[r2SCAN meta-GGA] monoclinic Na4Ti11O24 (space group C2/m, monoclinic): computed direct gap E_g^dir = 3.38 eV